Simulation summary

Task: estimate the DFT (r2SCAN) result for MnNi2Pt3 (space group Cmmm).
Answer: Mn 3d electron count per atom (filled states) 5.5, DOS-weighted average of E − EF over occupied Mn 3d states -3.07 eV, Ni 3d electron count per atom (filled states) 8.7, DOS-weighted average of E − EF over occupied Ni 3d states -2.08 eV, Pt 5d electron count per atom (filled states) 9.0 and DOS-weighted average of E − EF over occupied Pt 5d states -3.64 eV

Q: What does r²SCAN+rVV10 give for Mo6SrTe6 (space group No. 174)?
A: The Mo 4d electron count per atom (filled states) is 5.2, the DOS-weighted average of E − EF over occupied Mo 4d states is -3.10 eV, the Te 5s electron count per atom (filled states) is 1.8, the DOS-weighted average of E − EF over occupied Te 5s states is -12.02 eV, the Te 5p electron count per atom (filled states) is 4.5 and the DOS-weighted average of E − EF over occupied Te 5p states is -3.54 eV.

Task: estimate the DFT (r2SCAN) result for HfRbCsF6 (space group No. 163).
Answer: F 2p electron count per atom (filled states) 5.6 and band center ε_2p − E_VBM of occupied F states -0.84 eV

Task: estimate the DFT (r2SCAN) result for Sn3In3Mg (space group No. 148).
Answer: Sn 5p electron count per atom (filled states) 2.5 and DOS-weighted average of E − EF over occupied Sn 5p states -3.18 eV

Q: What does r²SCAN+U give for ScFeTeO6 (space group No. 102)?
A: The Te 5p electron count per atom (filled states) is 1.2, the band center ε_5p − E_VBM of occupied Te states is -5.68 eV, the O 2p electron count per atom (filled states) is 5.1 and the band center ε_2p − E_VBM of occupied O states is -2.69 eV.

Task: estimate the r²SCAN+rVV10 result for Ba4TeSeS2 (space group P2/m).
Answer: Se 4p electron count per atom (filled states) 5.5, band center ε_4p − E_VBM of occupied Se states -0.89 eV, S 3p electron count per atom (filled states) 5.5 and band center ε_3p − E_VBM of occupied S states -1.29 eV

Q: What does DFT (r2SCAN) give for AuMgBa4 (space group No. 2)?
A: The Ba 5p electron count per atom (filled states) is 6.0, the band center ε_5p − E_VBM of occupied Ba states is -14.55 eV, the Au 5d electron count per atom (filled states) is 9.8 and the band center ε_5d − E_VBM of occupied Au states is -4.65 eV.

Q: What does r²SCAN+rVV10 give for C12H20Ge2O2 (space group No. 14)?
A: The C 2p electron count per atom (filled states) is 3.1, the band center ε_2p − E_VBM of occupied C states is -3.97 eV, the O 2p electron count per atom (filled states) is 4.5 and the band center ε_2p − E_VBM of occupied O states is -3.55 eV.

Q: What does r²SCAN+U give for CrKCl2F (space group No. 123)?
A: The F 2p electron count per atom (filled states) is 5.7 and the DOS-weighted average of E − EF over occupied F 2p states is -6.96 eV.

Task: estimate the DFT (r2SCAN) result for AlGaTi4 (space group No. 123).
Answer: Ti 3d electron count per atom (filled states) 2.9, DOS-weighted average of E − EF over occupied Ti 3d states -1.38 eV, Ga 4s electron count per atom (filled states) 1.2, DOS-weighted average of E − EF over occupied Ga 4s states -6.83 eV, Ga 4p electron count per atom (filled states) 2.6 and DOS-weighted average of E − EF over occupied Ga 4p states -2.72 eV

Q: What does DFT (r2SCAN) give for AgCu2Ca6 (space group No. 71)?
A: The Cu 3d electron count per atom (filled states) is 9.9, the DOS-weighted average of E − EF over occupied Cu 3d states is -3.08 eV, the Ag 4d electron count per atom (filled states) is 9.9 and the DOS-weighted average of E − EF over occupied Ag 4d states is -4.73 eV.

Q: What does DFT (r2SCAN) give for Pd2MgThGe2 (space group No. 164)?
A: The Th 6d electron count per atom (filled states) is 2.8, the DOS-weighted average of E − EF over occupied Th 6d states is -2.49 eV, the Th 5f electron count per atom (filled states) is 0.5, the DOS-weighted average of E − EF over occupied Th 5f states is -1.68 eV, the Pd 4d electron count per atom (filled states) is 9.3 and the DOS-weighted average of E − EF over occupied Pd 4d states is -3.52 eV.